One impact of a neutral 25 eV Xe atom on p(2×2)-reconstructed Si(100) (initially bare, buckled dimers) after an uptake of 13.5 F atoms nm⁻² (incident along the normal, on a line that passes 0.72 Å from F 1.0 Å above the top and 1.81 Å from Si 0.2 Å below the top, slab at 0 K, depths below the host's highest atom, negative above it) was studied in r²SCAN molecular dynamics (remark: the total energy wasn't well conserved; one trajectory, not a mean), where its potential energy change at 1.3 fs equals -0.01 eV, its potential energy change at 11.6 fs equals 0.08 eV, its potential energy change at 22.4 fs equals 0.94 eV, its potential energy change at 33.6 fs equals 4.16 eV, its potential energy change at 38.6 fs equals 5.29 eV and its potential energy change at 47.7 fs equals 5.06 eV. One impact of a neutral 25 eV Ar atom on rearranged form of amorphous SiO2 with F (incident along the normal, aimed at a point 0.1 Å from the highest Si atom, on a line that passes 0.89 Å from F 0.8 Å above the top and 0.10 Å from Si 0.4 Å below the top, slab at 0 K, depths below the host's highest atom, negative above it) was studied in r²SCAN molecular dynamics (remark: one trajectory, not a mean; a learned potential made the glass), where its potential energy change at 42.8 fs equals 11.21 eV, its potential energy change at 62.5 fs equals 12.18 eV, its potential energy change at 80.1 fs equals 12.14 eV, its potential energy change at 97.7 fs equals 12.52 eV, its potential energy change at 140.2 fs equals 14.68 eV and its potential energy change at 181.2 fs equals 11.99 eV.